ωB97X-D3(BJ) gives an intermediate in the gas-phase oxidative addition of H2 to PtCl2(CO) to give PtH2Cl2(CO) (singlet state, old and new bonds both present) a H–H distance (breaking bond) of 0.90 Å, a H–H Mayer bond order (breaking bond) of 0.54, a separation of the platinum and hydrogen atoms between which the reaction forms a bond of 1.68 Å and a Mayer bond order of the Pt–H bond formed in the reaction of 0.41. ωB97X-D3(BJ) gives the transition state for gas-phase addition of H2 to MoO2Cl2 to form Mo(OH)2Cl2 (singlet pathway) a H–H distance of the bond being broken of 1.07 Å, a Mayer bond order (MBO) of the H–H bond being broken of 0.42, a H-O distance (forming bond) of 1.27 Å and a BO_Mayer(H–O) of the forming bond of 0.45. ωB97X-D3(BJ) predicts that the reactant complex of the gas-phase reaction MoH2Cp2 + Si(OH)(NH2)3 → MoH(OSi(NH2)3)Cp2 + H2 (singlet; second reactant: a molecular model of a silanol on nitride; surface modeled: silicon nitride) has a hydrogen–hydrogen distance for the bond formed by the reaction of 1.83 Å and a bond order (Mayer) of the H-H bond created by the reaction of 0.05. ωB97X-D3(BJ) gives the transition structure for gas-phase silyl-group transfer between AlH(CH3)2 and SiHCl3 to form Al(SiCl3)(CH3)2 and H2 (singlet pathway) a H–H bond-forming distance of 1.11 Å and a H-H Mayer bond order (forming bond) of 0.31. ωB97X-D3(BJ) gives the gas-phase abstraction Ni(tmeda)Cl2 + H → Ni(CH3N(CH2)CH2CH2N(CH3)CH3)Cl2 + H2 (tmeda: tetramethylethylenediamine) a distance between the two newly bonded H atoms in the second product of 0.76 Å and a bond order (Mayer) of the H-H bond created in the second product of 1.00. ωB97X-D3(BJ) predicts that the transition state of the gas-phase oxidative addition Ir(Me-amd)(CO)2 + H2 → IrH2(Me-amd)(CO)2 (singlet path; Me-amd: N,N'-dimethylacetamidinate) has a H–H distance of the bond being broken of 0.87 Å, a Mayer bond order (MBO) of the H–H bond being broken of 0.67, a Ir-H distance (shorter forming bond) of 1.79 Å, a Ir-H Mayer bond order (shorter forming bond) of 0.33, a Ir-H distance (longer forming bond) of 1.87 Å and a Ir-H Mayer bond order (longer forming bond) of 0.28. ωB97X-D3(BJ) gives the gas-phase oxidative addition RuCl2(CO)2 + H2 → RuH2Cl2(CO)2 (remark: a species has a lower, rearranged form) a length of the broken H–H bond at the product geometry of 1.36 Å, a Mayer bond index of the former H–H bond in the product of 0.12, a Ru-H distance in the product (new bond) of 1.54 Å, a Mayer bond index for the Ru-H bond formed in the product of 0.84 and a net atomic charge of Ru in the product from Hirshfeld population analysis of 0.35 e. ωB97X-D3(BJ) predicts that the gas-phase oxidative addition IrCp(CO) + H2 → IrH2Cp(CO) has a length of the broken H–H bond at the product geometry of 1.97 Å, a Mayer bond index of the former H–H bond in the product of 0.03, an Ir-H distance in the product (new bond) of 1.58 Å, a Mayer bond index for the Ir-H bond formed in the product of 0.88 and a net atomic charge of Ir in the product from Hirshfeld population analysis of 0.06 e. ωB97X-D3(BJ) gives the gas-phase oxidative addition Rh(C2H4)2(acac) + H2 → RhH2(C2H4)2(acac) (acac: acetylacetonate) a length of the broken H–H bond at the product geometry of 2.07 Å, a Mayer bond index of the former H–H bond in the product of 0.00, a Rh-H distance in the product (new bond) of 1.53 Å, a Mayer bond index for the Rh-H bond formed in the product of 0.87 and a net atomic charge of Rh in the product from Hirshfeld population analysis of 0.38 e. ωB97X-D3(BJ) gives the vapor-phase oxidative addition (OA) step RuH2(PF3)3 + H2 → RuH4(PF3)3 (remark: a species has a lower, rearranged form) a length of the broken H–H bond at the product geometry of 1.90 Å, a Mayer bond index of the former H–H bond in the product of 0.05, a Ru-H distance (shorter new bond in the product) of 1.62 Å, a Ru-H Mayer bond order (shorter new bond in the product) of 0.82, a Ru-H distance (longer new bond in the product) of 1.64 Å and a Ru-H Mayer bond order (longer new bond in the product) of 0.76. ωB97X-D3(BJ) predicts that the gas-phase TS for protolytic formation of Si(CH3)3(OCH3) from SiH(CH3)3 and CH3OH with release of H2 (singlet pathway) has a H–H bond-forming distance of 1.19 Å and a H-H Mayer bond order (forming bond) of 0.34. ωB97X-D3(BJ) predicts that the gas-phase oxidative addition Ru(CO)3 + H2 → RuH2(CO)3 has a length of the broken H–H bond at the product geometry of 2.20 Å, a Mayer bond index of the former H–H bond in the product of 0.00, a Ru-H distance (shorter new bond in the product) of 1.54 Å, a Ru-H Mayer bond order (shorter new bond in the product) of 0.90, a Ru-H distance (longer new bond in the product) of 1.65 Å and a Ru-H Mayer bond order (longer new bond in the product) of 0.78. ωB97X-D3(BJ) predicts that the transition state of the gas-phase protolysis MoH2Cp2 + HCl → MoHCp2Cl + H2 (singlet path) has a H–H bond-forming distance of 0.79 Å and a H-H Mayer bond order (forming bond) of 0.77. r2SCAN meta-GGA predicts that the complex formed by two interstitial hydrogen atoms in Ru (space group P63/mmc) (96-atom host supercell) has a H–H distance in the lowest-energy configuration found of 4.25 Å. ωB97X-D3(BJ) predicts that the vapor-phase oxidative addition (OA) step NiCl2 + H2 → NiH2Cl2 (remark: a species has a lower, rearranged form; a species is a high-lying quintet, not what would really form) has a length of the broken H–H bond at the product geometry of 2.84 Å, a Mayer bond index of the former H–H bond in the product of 0.00, a Ni-H distance (shorter new bond in the product) of 1.75 Å, a Ni-H Mayer bond order (shorter new bond in the product) of 0.46, a Ni-H distance (longer new bond in the product) of 1.76 Å and a Ni-H Mayer bond order (longer new bond in the product) of 0.46. ωB97X-D3(BJ) predicts that the transition state for gas-phase addition of H2 to MoO2Br2 to form Mo(OH)2Br2 (singlet pathway) has a H–H distance of the bond being broken of 1.08 Å, a Mayer bond order (MBO) of the H–H bond being broken of 0.42, a H-O distance (forming bond) of 1.27 Å and a BO_Mayer(H–O) of the forming bond of 0.45. ωB97X-V predicts that the gas-phase addition MoO2(acac)2 + H2 → Mo(acac)2(OH)2 (acac: acetylacetonate) has a length of the broken H–H bond at the product geometry of 4.06 Å, a Mayer bond index of the former H–H bond in the product of 0.00, a H-O distance in the product (new bond) of 0.97 Å, a Mayer bond index for the H-O bond formed in the product of 0.94 and a net atomic charge of Mo in the product from Hirshfeld population analysis of 0.76 e.